DFT results

| formula | space group | theory | result |
|---|---|---|---|
| Hg3SnTe2F6 | C2/m | r2SCAN+rVV10 | mean Hg Bader volume 25.8 Å^3; mean Sn Bader volume 9.4 Å^3; mean Te Bader volume 31.5 Å^3; mean F Bader volume 15.3 Å^3 |
| C22H27CoO6Ti | P1 | r2SCAN+rVV10 | mean Ti Bader volume 8.3 Å^3; mean Co Bader volume 13.5 Å^3; mean H Bader volume 6.5 Å^3; mean C Bader volume 10.2 Å^3; mean O Bader volume 17.1 Å^3 |
| Cd2Cl2F5Rb3 | I4/mmm | r²SCAN | mean Rb Bader volume 25.4 Å^3; mean Cd Bader volume 14.2 Å^3; mean Cl Bader volume 33.8 Å^3; mean F Bader volume 15.4 Å^3 |
| H2I3Ti | P63/mmc | r2SCAN+U+rVV10 | mean Ti Bader volume 11.2 Å^3; mean H Bader volume 11.7 Å^3; mean I Bader volume 49.4 Å^3 |
| yttrium monoaluminate (YAlO3) | Pmc21 | r²SCAN | mean Y Bader volume 12.1 Å^3; mean Al Bader volume 3.3 Å^3; mean O Bader volume 13.1 Å^3 |
| BaIrMgZn2 | P4/mmm | r²SCAN | mean Ba Bader volume 29.3 Å^3; mean Mg Bader volume 10.1 Å^3; mean Ir Bader volume 37.8 Å^3; mean Zn Bader volume 21.8 Å^3 |
| Cl4RbSc | Pbcn | r2SCAN+rVV10 | mean Rb Bader volume 29.0 Å^3; mean Sc Bader volume 9.7 Å^3; mean Cl Bader volume 34.3 Å^3 |
| HfRh4Zn3 | R-3m | r²SCAN | mean Hf Bader volume 11.7 Å^3; mean Rh Bader volume 17.2 Å^3; mean Zn Bader volume 11.1 Å^3 |
| Ag3Cl2F6Si | C2/m | r²SCAN | mean Ag Bader volume 18.0 Å^3; mean Si Bader volume 2.3 Å^3; mean Cl Bader volume 24.0 Å^3; mean F Bader volume 13.1 Å^3 |
| Cl6Cs2InTi | Immm | r2SCAN+U+rVV10 | mean Cs Bader volume 40.2 Å^3; mean In Bader volume 25.9 Å^3; mean Ti Bader volume 9.5 Å^3; mean Cl Bader volume 32.7 Å^3 |
| BiRhSr | P21/m | r2SCAN+rVV10 | mean Sr Bader volume 21.3 Å^3; mean Rh Bader volume 24.3 Å^3; mean Bi Bader volume 42.7 Å^3 |
| SrLaAu | Cmcm | r²SCAN | mean Sr Bader volume 21.6 Å^3; mean La Bader volume 35.0 Å^3; mean Au Bader volume 39.2 Å^3 |